| Crystal | Symmetry | Case | Method | Remark | Result |
|---|---|---|---|---|---|
| Cr2Ni13 | P-1 | neutral Ni vacancy (site 7 of 7), 30-atom cell, Ni-rich | r²SCAN+rVV10 | doubtful: it includes the strain energy of another functional's geometry | defect formation enthalpy ΔH$_{f}$ 0.3 eV |
| Cu$_{4}$Ge$_{3}$SiY$_{3}$ | Imm2, no. 44 | - | r2SCAN | - | Ge–neighbour distance averaged over the 3 closest atoms 2.509 Å |
| Ta$_{3}$W$_{2}$ | I4/mmm, no. 139 | - | r2SCAN | - | DOS within ~0.4 eV of E$_{F}$ 0.892 states/eV per atom |
| Cu$_{6}$TaTe$_{8}$V | P$\bar{4}$m2, no. 115 | - | SCAN | doubtful: it includes the strain energy of another functional's geometry | E$_{form}$ -0.3 eV per atom |
| Ag$_{4}$CdS$_{4}$Se$_{4}$Si$_{2}$Zn | P1, no. 1 | - | HSE06 | - | cell volume per atom 23 Å3/atom |
| Hf4TiZn5 | P4/mmm | (101) surface, 9.5 Å film | LDA | - | theoretical electronic band gap 0.0 eV |
| Ga3N2P | P3m1 | In substituting for Ga (next to 1 N), 1 in 12 | PBEsol | - | substitutional energy 1.7 eV |
| alpha-stannous oxide | - | substitutional Fe impurity at the Sn site (FeSn), substitution level 1/16 | HSE06 | doubtful: it includes the strain energy of another functional's geometry | substitutional energy -0.3 eV |
| Al$_{3}$MgPd$_{4}$ | Im$\bar{3}$m, no. 229 | - | HSE06 | - | DOS within ~0.4 eV of E$_{F}$ 0.287 states/eV per atom |
| Ag$_{4}$Lu | C2/m, no. 12 | neutral Lu vacancy (VLu), 30-atom supercell | r2SCAN | - | average outward relaxation of the first-neighbor shell around the defect -0.077 Å; largest displacement of a host atom 0.144 Å |
| Al$_{4}$Ca$_{2}$GePd$_{2}$Si | Amm2, no. 38 | - | r2SCAN | - | E$_{form}$ -0.7 eV per atom |
| WPt9In2 | P4/mmm | Zn substituting for Pt (site 1 of 4), 2.78% Zn | PBEsol | - | DOS within ~0.4 eV of E$_{F}$ 0.491 states/eV per atom |
| AlCCrTa | P$\bar{6}$m2, no. 187 | (11$\bar{2}$0) surface plane, 7.4 Å thick layer | LDA | doubtful: it includes the strain energy of another functional's geometry | surface energy σ 3.1 J/m2 |
| AgI$_{4}$Li$_{2}$Na | I$\bar{4}$2m, no. 121 | (100) surface plane, 13.2 Å thick layer | HSE06 | - | E$_{vac}$ − E$_{VBM}$ 6.7 eV |
| PtSc$_{6}$Se$_{2}$ | P$\bar{6}$2m, no. 189 | - | MS-B86bl | doubtful: it includes the strain energy of another functional's geometry | E$_{form}$ -1.0 eV per atom |
| LaSc$_{3}$Zn$_{4}$ | P4/mmm, no. 123 | - | MS-B86bl | - | DOS within ~0.4 eV of E$_{F}$ 0.866 states/eV per atom |
| K$_{2}$Te$_{5}$ | C2/m, no. 12 | - | PBEsol | - | theoretical occupied-unoccupied gap 0.091 eV; theoretical width of the largest electronic gap close to E$_{F}$ 0.209 eV |
| Co2Ge3O8 | C2/m | (100) surface, 9.5 Å film | PBEsol | - | magnetic moment per atom 0.5 μB/atom |
| CrP4 | - | (001) film, about 11 Å thick, with Sb for the outermost P | PBEsol+DMFT | - | theoretical electronic band gap 0.0 eV |
| Ba$_{2}$Ge$_{2}$SiSn | Pc, no. 7 | - | r2SCAN | - | cell volume per atom 29 Å3/atom |
| F$_{8}$HfSn$_{2}$ | C2/m, no. 12 | - | rVV10 | - | orientationally averaged effective hole mass (harmonic average) 1.076 m_0 |
| AlBaMgPd | R3m, no. 160 | - | r2SCAN | - | DOS within ~0.2 eV of E$_{F}$ 0.711 states/eV per atom; ⟨v$_{F}$⟩ 4.641 10⁵ m/s |
| SrPt3Ga2 | P6/mmm | neutral Sr vacancy, 36-atom cell, from the pure elements | HSE06 | doubtful: it includes the strain energy of another functional's geometry | defect formation enthalpy ΔH$_{f}$ 3.2 eV |
| Br$_{3}$ClOs | Cc, no. 9 | substitutional Nb impurity at the Os site (NbOs), substitution level 1/6 | LDA | - | theoretical occupied-unoccupied gap 0.000 eV |